Computed values

HSE06 on r²SCAN geometries run on a-InGaZnO4 obtained at a quenching rate of 270 K ps⁻¹, O atom (bonded to 1 In, 1 Ga and 2 Zn; 3.35 Å from the defect) at an O vacancy (charge 0; the missing O was bonded to 1 In, 2 Ga and 1 Zn; nearest metals Ga at 1.5 Å, Zn at 1.7 Å, Ga at 2.4 Å, In at 2.5 Å and In at 3.5 Å) (remark: such values missed their lab check; a learned potential made the glass) finished: ¹⁷O quadrupole coupling C_Q (eQV_zz/h) = 2.91 MHz